[PBEsol+D3(BJ)] Ge2PbSiN4O2 in P1 (remark: doubtful: the cell and its end members may not have kept one structure): ΔH_mix relative to GeSiN2O (Cm) and GePbN2O (Cm) = -1.964 meV atom⁻¹